1. ordered Sc0.8Al0.2N in I4/m, Cd-for-Sc substitution (Cd_Sc), 1 of 12 replaced: r2SCAN meta-GGA substitutional energy 6.6 eV
2. ordered In0.25Ga0.375Al0.375P in Pm, Pb-for-Al substitution (Pb_Al) (site 2 of 3), 1 of 6 replaced: mBEEF (remark: doubtful: it includes the strain energy of another functional's geometry) substitutional energy 2.8 eV
3. BeAg2SnS4 in I-42m, Ga-for-Sn substitution (Ga_Sn), 1 of 4 replaced: r2SCAN meta-GGA substitutional energy -0.4 eV
4. Sr5Bi2O2 in P4/mmm, Ca-for-Sr substitution (Ca_Sr) (14-fold site), 1 of 20 replaced: HSE06 hybrid DFT (remark: doubtful: it includes the strain energy of another functional's geometry) substitutional energy -0.2 eV
5. AgZn4In in F-43m, Ga-for-Zn substitution (Ga_Zn), 1 of 16 replaced: r²SCAN+D3(BJ) (remark: doubtful) substitutional energy 0.4 eV
6. ordered PbS0.375Se0.5Te0.125 in P4/mmm, Br-for-Se substitution (Br_Se) (site 2 of 2), 1 of 8 replaced: PET-OMat-S (machine-learned potential) substitutional energy 0.0 eV
7. AlB2-type uranium diboride, La-for-U substitution (La_U), 1 of 12 replaced: HSE06 hybrid DFT substitutional energy 2.3 eV
8. YCu2BiO2Se2 in P4mm, S-for-Se substitution (S_Se) (site 1 of 2), 1 of 8 replaced: HSE06 hybrid DFT substitutional energy -0.1 eV